With r2SCAN with HSE06 band edges, we obtain for 6H-SiC (0001) contacted by VSb2 (remark: this method failed its lab check) an n-type barrier height of 0.75 eV and a p-type barrier height of 2.16 eV. With r2SCAN+rVV10 with HSE06 band edges, we obtain for Cu (111) deposited on fluorite-type CeO2 (111) an n-type barrier height of 0.82 eV. With r2SCAN+rVV10, we obtain for P63/mmc Cd(0001) on Pca21 HfO2(100) a minimum atom–atom distance between film and substrate of 2.47 Å and an interface dipole Δ of 0.03 eV. With r2SCAN+rVV10, we obtain for a cubic GaAs (111)B/tetragonal TeO2 (100) stack an interface separation energy of 0.95 J/m2, a minimum atom–atom distance between film and substrate of 1.82 Å and an interface dipole Δ of 0.92 eV. Calculations on Na (110) deposited on anti-anatase-type Mo2N (100) with r2SCAN+rVV10 (remark: this method failed its lab check) yield a work of interfacial separation per unit area of 1.11 J/m2, a work of adhesion Wad (at most 2γ_metal) of 0.53 J/m2 and an angle of contact of 0 degrees. Calculations on an orthorhombic Gd3NbO7 (100)/pyrochlore Ca2Ta2O7 (110) stack with r2SCAN+rVV10 yield an interface separation energy of 2.86 J/m2, a minimum atom–atom distance between film and substrate of 1.90 Å and an interface dipole Δ of -2.92 eV. With dielectric-dependent PBE0, we obtain for amorphous Sc2Sn2O7 on Si (remark: a learned potential made the glass; this method failed its lab check) a calculated electronic band gap of the insulating layer of 4.219 eV. With r2SCAN+rVV10, we obtain for a cubic ZrO2 (110)/zinc-blende BeTe (110) stack an interface separation energy of 0.79 J/m2, a minimum atom–atom distance between film and substrate of 1.48 Å and an interface dipole Δ of -0.88 eV. With HSE06 with spin–orbit coupling, we obtain for GaN/Al0.5625Ga0.4375N on GaN(10−10) a band offset CBM(second layer) − CBM(first layer) of 0.554 eV, a calculated bandgap of the first layer of 3.222 eV and a calculated bandgap of the second layer of 4.117 eV. Calculations on amorphous La0.8Ta0.2O1.7 on GaN with dielectric-dependent PBE0 (remark: a learned potential made the glass) yield a calculated electronic band gap of the insulating layer of 5.484 eV. Calculations on a wurtz-stannite Cu2MgSiS4 (110)/zircon-type YVO4 (110) stack with r2SCAN+rVV10 yield an interface separation energy of 0.78 J/m2, a minimum atom–atom distance between film and substrate of 1.99 Å and an interface dipole Δ of 0.41 eV. Calculations on P42/mnm IrO2(100) on I4/m Hf5Te4(110) with r2SCAN+rVV10 yield an interface separation energy of 2.49 J/m2, a minimum atom–atom distance between film and substrate of 1.95 Å and a ΔΦ (film relative to the substrate) of 2.67 eV.